crystal & symmetry & functional & result \\
\hline
tetragonal Fe-Sn compound Fe$_7$Sn & #139 & PET-OMat-S (machine-learned potential) & enthalpy of formation 0.04 eV/atom \\
Sn5STe4 & R3m & SevenNet-l3i5 (machine-learned potential) & elastic constant C$_{44}$ 7.26 GPa; polycrystalline Poisson's ratio ν (Hill average) 0.368; polycrystalline longitudinal sound velocity 2.801 km/s; v$_t$ (polycrystal) 1.282 km/s; θ$_D$ from elastic constants 136.3 K \\